First-principles data

We ran DFT (LDA) on Ge1 In1 P1 (space group P6_3mc) and found that its calculated band-gap energy is 0.0 eV.
We ran HISS on Re3Fe2Co3 intermetallic (space group Pm) and found that its calculated band-gap energy is 0.0 eV.
When ZnCu2Ag intermetallic (space group P4/mmm) is calculated with hybrid DFT (HSE06), the calculated band-gap energy is 0.0 eV.
We ran GW (G0W0@r²SCAN) on CsGaCdCl6 (cesium gallium cadmium chloride) (space group P312) and found that its calculated band-gap energy is 6.5 eV.
When U2NiHgSn2 (space group P-6m2) is calculated with hybrid DFT (HSE06), the calculated band-gap energy is 0.0 eV.
We ran r²SCANh on ordered Ge2ZnO2Br1.5Cl0.5 (space group P1) (under an applied pressure of 4 GPa) and found that its calculated band-gap energy is 3.0 eV.
When MgPbSe2 (space group C2/m) is calculated with hybrid DFT (HSE06), the calculated band-gap energy is 1.2 eV.
As measured, Al (Fm-3m) at ambient pressure has a band gap of 0 eV (a metal, no gap). We ran hybrid DFT (HSE06) on Al (space group R-3m) (under an applied pressure of 5 GPa) and found that its calculated band-gap energy is 0.0 eV.
As measured, NbC0.5 (alloy, orthorhombic) at ambient pressure has a band gap of 0 eV (a metal, no gap). We ran DFT (r2SCAN) on β-Nb2C (under an applied pressure of 3 GPa) and found that its calculated band-gap energy is 0.0 eV.
When As4 Se7 Sn1 (space group P-3m1) (under uniaxial strain of +1.2% in the [11-20] direction) is calculated with hybrid DFT (HSE06), the calculated band-gap energy is 0.4 eV.
Measurements on unstrained BeTe (F-43m) find a band gap of 2.8 eV. When BeTe (beryllium telluride) (space group F-43m) (under uniaxial strain of -2.4% in the [110] direction) is calculated with M08-SO, the calculated band-gap energy is 4.1 eV.
We ran DFT-PBEsol on AgBi2F8 (silver bismuth fluoride) (space group C2/m) (under an applied pressure of 15 GPa) and found that its calculated band-gap energy is 0.0 eV.
We ran TM on TaNb2MoS8 (tantalum niobium molybdenum sulfide) (space group Pmm2) (under uniaxial strain of +0.5% in the [100] direction) and found that its calculated band-gap energy is 0.0 eV.
We ran MS-PBEl on Au5Ag4Sb (gold silver antimonide) (space group P3m1) and found that its calculated band-gap energy is 0.0 eV.
We ran HSE12s+SOC on Nb1 S1 Se2 Sn2 Te3 (space group Cm) and found that its calculated band-gap energy is 0.0 eV.
We ran HSE06+D3(BJ) on Br2 Ga1 I1 (space group C2/m) (under an applied pressure of 6 GPa) and found that its calculated band-gap energy is 3.6 eV.
We ran DFT (r2SCAN) on Ca2PdCuP2 (calcium palladium copper phosphide) (space group P-6m2) ((0001) biaxial strain, ε = -1%) and found that its calculated band-gap energy is 0.0 eV.
When Rb2BaPtO4 (rubidium barium platinum oxide) (space group I-4m2) is calculated with DFT-PBEsol (remark: doubtful: a missing or small moment may come from starting with too little spin, or none), the calculated band-gap energy is 0.0 eV.
Experimentally, BeSe (F-43m) has a band gap of 4.0 eV. When wurtzite BeSe (space group P6_3mc) is calculated with DFT (r2SCAN), the calculated band-gap energy is 3.7 eV.
When CrRhAu (space group P4/nmm) is calculated with DFT-PBEsol (remark: not the ground state; doubtful), the calculated band-gap energy is 0.0 eV.
When C7H7Cl2CuN7 (space group P-1) (at 1.5 GPa) is calculated with r²SCAN+D3(BJ), the calculated band-gap energy is 0.8 eV.
We ran DD-r²SCANH on ZnAl2SnN4 (space group Pm) (Pm order with 46% unlike pairs) and found that its calculated band-gap energy is 2.7 eV.
When Ru2Co3Rh (space group Pmm2) is calculated with PBEsol+DMFT, the calculated band-gap energy is 0.0 eV.
When LaAg4Al3 (space group R-3m) (on the lattice of LaPd4Al3) is calculated with OFR2, the calculated band-gap energy is 0.0 eV.
Experiment gives Ge0.8Si0.2 (alloy, Fd-3m) at ambient pressure a band gap of 0.86 eV (single crystal). We ran evGW0@r²SCAN on SiGe4 (space group R-3m) (at 3 GPa) and found that its calculated band-gap energy is 0.7 eV.
In experiments on unstrained NiSi (Pnma), the band gap is 0 eV (metallic, no gap). We ran MS1 on MnP-type NiSi (space group Pnma) (+6.75% shear strain between [001] and [010]) and found that its calculated band-gap energy is 0.0 eV.
We ran HSE06+D3 on C2 N4 O4 Te3 (space group C2/c) and found that its calculated band-gap energy is 1.3 eV.
When gamma-Ge3N4 (space group Fd-3m) is calculated with PBEsol+D3, the calculated band-gap energy is 2.1 eV.
We ran HISS on C3H5P3O8 (space group Cmc2_1) and found that its calculated band-gap energy is 7.4 eV.
When a 2D form of F1 I1 Pb1 is calculated with evGW0@r²SCAN, the calculated band-gap energy is 4.2 eV.
When CaNiAl4Ge2 (calcium nickel aluminum germanide) (space group R-3m) is calculated with DFT (r2SCAN), the calculated band-gap energy is 0.0 eV.
When YPd2Sn2 intermetallic (space group I4/mmm) (constrained to the YPd2Ge2 lattice) is calculated with hybrid DFT (HSE06), the calculated band-gap energy is 0.0 eV.